Computed values

Compound; Space group; System; Method; Remark; Isotropic hyperfine constant a(²⁹Si) [MHz]; ²⁹Si dipolar hyperfine coupling T (A∥ = a_iso + 2T) [MHz]
4H-carborundum; P6₃mc, no. 186; vanadium-for-Si substitution adjacent to a P-for-Si substitution, 4H polytype, charge 0, spin 1, on the quasi-cubic site of Si and the quasi-cubic site of Si, about C1 symmetry, nucleus: Si with 4 C at 1.84 to 1.90 Å, 3.09 Å from the atom with the most spin, mean of 2 alike; hybrid DFT (HSE06); the isotropic part lacks core polarization; -16.4; -0.97
elemental silicon (Si); -; Se_Si–Au_Si pair, charge +1, spin 1, about C3v symmetry, nucleus: Si with 4 Si at 2.33 to 2.36 Å, 3.74 Å from the atom with the most spin, mean of 3 alike; PBEsol on HSE06 geometries; "the ground state is unsure; the isotropic part lacks core polarization"; 1.73; -0.56